compound & case & method & remark & two-body interaction energy at 2.2 Å separation [eV] & two-body interaction energy at 2.4 Å separation [eV] & two-body interaction energy at 2.6 Å separation [eV] & two-body interaction energy at 2.8 Å separation [eV] & two-body interaction energy at 3 Å separation [eV] & two-body interaction energy at 3.25 Å separation [eV] \\
\hline
an isolated pair of neutral Kr and In atoms & lowest electronic state found, relative to the separate atoms & scalar-relativistic LDA & not checked against measurements & 2.186 & 0.949 & 0.340 & 0.052 & -0.071 & -0.116 \\